{"compound": "TaPt3–Si(111) interface", "method": "DFT-r2SCAN", "interface energy [J m-2]": 0.14}
{"compound": "RhGe–AlN(10-10) interface", "method": "DFT-r2SCAN", "interface energy [J m-2]": 2.48}
{"compound": "Ho–InAs(100) interface", "method": "DFT-r2SCAN", "interface energy [J m-2]": -3.45}
{"compound": "Mo–N-terminated diamond(100) interface", "method": "DFT-r2SCAN", "interface energy [J m-2]": 2.80}